{"compound": "TiN (100), bare", "system": "Mo(CO)6 adsorbed on a full inhibitor layer of butylphosphonic acid (bound by BuPO3H2 → PC4H10O3* + ½ H2; 5.6 per nm²), simulation cell cross-section 1.78 nm²", "method": "r²SCAN+rVV10", "remark": "not checked against measurements", "energy of molecular adsorption, with negative values meaning bound [eV]": -0.31}
{"compound": "Si(100)-(2×1), with one H on each dimer atom, carrying the product of Si-H* + RuCp2 → Si-Ru(C5H5)* + CpH", "system": "H2 adsorbed, 1.18 nm² cell", "method": "optB88-vdW//r²SCAN+rVV10", "remark": "not checked against measurements", "energy of molecular adsorption, with negative values meaning bound [eV]": -0.06}
{"compound": "OH-terminated amorphous HfO₂ (6.7 OH nm⁻²)", "system": "reaction [C6H6N]* + Hf(OiPr)4 → OiPr* + [C6H6N]Hf(OiPr)3 (Hf(OiPr)4 = tetraisopropoxohafnium) at a full inhibitor layer of aniline (bound by aniline + OH* → C6H6N* + H2O; 4.2 per nm²), simulation cell cross-section 1.19 nm²", "method": "r²SCAN+rVV10", "remark": "not checked against measurements; crowded by its periodic images; from a constrained structure, not a true saddle; one patch of a glass that a learned potential made", "activation energy from the adsorbed state [eV]": 1.62}
{"compound": "bare W(110) slab", "system": "reaction [C6H5O3P]H* + MoCl5 → [C6H5O3P]MoCl4* + HCl at a full inhibitor layer of phenylphosphonic acid (bound by PhPO3H2 → PC6H6O3* + ½ H2; 2.0 per nm²), simulation cell cross-section 1.48 nm²", "method": "optB88-vdW//r²SCAN+rVV10", "remark": "not checked against measurements", "apparent barrier (transition state vs. separated reactants) [eV]": -1.85, "reaction energy from the separated reactants to the adsorbed products [eV]": -1.98, "overall reaction energy, separated reactants to separated products [eV]": -1.59}
{"compound": "Ge(100) (2×1) reconstructed surface with every dimer atom capped by one H", "system": "reaction Ge-H* + MoF6 → Ge-MoF5* + HF, simulation cell cross-section 1.28 nm²", "method": "r²SCAN+rVV10", "dTS(H–F) of the bond formed in the reaction [angstrom]": 1.26, "dTS(Mo–Ge) of the bond formed in the reaction [angstrom]": 3.05, "dTS(Ge–H) of the bond cleaved in the reaction [angstrom]": 1.76, "lower bound on the magnitude of the imaginary vibrational frequency at the transition state [1/cm]": 870}
{"compound": "bare Cu(111) slab", "system": "reaction HfCp(NMe2)3 → C11H22HfN3* + H* (by C-H scission; HfCp(NMe2)3 = (cyclopentadienyl)tris(dimethylamido)hafnium) at a full inhibitor layer of octylphosphonic acid (bound by OctPO3H2 → PC8H18O3* + ½ H2; 5.4 per nm²), less one molecule per cell,, simulation cell cross-section 1.48 nm²", "method": "r²SCAN+rVV10", "remark": "not checked against measurements; a surface atom is drawn up, over an unknown barrier; from a constrained structure, not a true saddle; its electronic state is in doubt; the reference layer relaxed to a lower form", "apparent barrier (transition state vs. separated reactants) [eV]": 4.57, "activation energy from the adsorbed state [eV]": 5.18, "ETS(inhibited) − ETS(uninhibited), each at its best site [eV]": 5.21}
{"compound": "OH-terminated amorphous SiO₂ (4.1 OH nm⁻²)", "system": "HfCl4 adsorbed on a full inhibitor layer of (dimethylamino)dimethyl(3,3,3-trifluoropropyl)silane (bound by SiMe2(C2H4CF3)(NMe2) + H* → SiC5H10F3* + C2H7N; 2.1 per nm²), less one molecule per cell,, simulation cell cross-section 1.45 nm²", "method": "transition-state theory on optB88-vdW//r²SCAN+rVV10", "remark": "not checked against measurements; one patch of a glass that a learned potential made; the slab has a lower form; with estimated vibrations", "kB T² d ln k_des/dT for molecular desorption at 250 °C [eV]": 1.01, "log10 of the molecular desorption rate constant in s⁻¹ at 150 °C": 5.8, "log10 of the molecular desorption rate constant in s⁻¹ at 250 °C": 8.1, "log10 of the molecular desorption rate constant in s⁻¹ at 350 °C": 9.6}
{"compound": "bare Ru(0001) slab", "system": "TiBr4 adsorbed on a full inhibitor layer of aniline (bound by aniline → C6H6N* + ½ H2; 1.9 per nm²), simulation cell cross-section 1.57 nm²", "method": "r²SCAN+rVV10", "remark": "not checked against measurements", "energy of molecular adsorption, with negative values meaning bound [eV]": -1.58}
{"compound": "clean a-Al₂O₃ surface", "system": "reaction [C6H6N]* + Ru(tmm)(CO)3 → [C6H6N]Ru(tmm)(CO)2* + CO (Ru(tmm)(CO)3 = tricarbonyl(trimethylenemethane)ruthenium) at a full inhibitor layer of aniline (bound by aniline → C6H6N* + H*; 2.7 per nm²), simulation cell cross-section 1.11 nm²", "method": "ωB97M-V//r²SCAN+rVV10", "remark": "not checked against measurements; an unconfirmed saddle; one patch of a glass that a learned potential made", "apparent barrier (transition state vs. separated reactants) [eV]": 1.05, "activation energy from the adsorbed state [eV]": 2.16}
{"compound": "Mo(110), with half a layer of O in threefold hollows (2×1)", "system": "reaction MoO2Cl2 → MoO2Cl* + Cl* at a full inhibitor layer of aniline (bound by aniline → C6H6N* + ½ H2; 3.9 per nm²), less one molecule per cell,, 1.82 nm² cell, gas at 10 Pa", "method": "transition-state theory on rev-vdW-DF2//r²SCAN+rVV10", "remark": "not checked against measurements; a higher saddle may lie on the way; the inhibitors move aside, over an unknown barrier; the product can fall back, so it assumes a further step that takes 1 s; with estimated vibrations", "log10 of net reaction events per site per second at 250 °C, disregarding competing reactions": -5.5, "log10 of net reaction events per site per second at 400 °C, disregarding competing reactions": -6.6, "log10 of net reaction events per site per second at 550 °C, disregarding competing reactions": -8.1}
{"compound": "non-crystalline Si₃N₄ with 4.3 surface NH₂ and 4.3 surface NH per square nanometer", "system": "tricarbonyl(trimethylenemethane)ruthenium adsorbed on a full inhibitor layer of 1,2-ethanedithiol (bound by ethanedithiol + NH2* → C2H5S2* + NH3; 3.4 per nm²), less one molecule per cell,, 1.16 nm² surface unit cell, gas-phase pressure of 10 Pa", "method": "transition-state theory on ωB97M-V//r²SCAN+rVV10", "remark": "not checked against measurements; one patch of a glass that a learned potential made; the reference layer relaxed to a lower form; the slab has a lower form; with estimated vibrations", "log10 θ_mol,eq (fractional, non-reactive) at 250 °C": -5.8}
{"compound": "NiAl (110), bare", "system": "reaction [C4H9S]* + HfCl4 → Cl* + [C4H9S]HfCl3 at a full inhibitor layer of butanethiol (bound by BuSH → C4H9S* + ½ H2; 6.5 per nm²), simulation cell cross-section 0.92 nm²", "method": "r²SCAN+rVV10", "remark": "an inhibitor lifts off the surface, over an unknown barrier; an unconfirmed saddle", "length of the reacting Hf–S bond in the transition-state structure [angstrom]": 2.37, "length of the reacting Hf–Cl bond in the transition-state structure [angstrom]": 4.00, "length of the reacting Cl–Al bond in the transition-state structure [angstrom]": 5.84}